DFT results

## EtI adsorbed on bare Ru(0001), coverage 0.99 per nm², reacted: split into C2H5 (on Ru) and I (on Ru), 1 I-C bond opened
rev-vdW-DF2 results
remark: the same calculation in r2SCAN+rVV10 missed its lab check; other products may be lower
adsorption energy with surface reaction, referenced to the gas-phase molecule (exothermic negative): -2.96 eV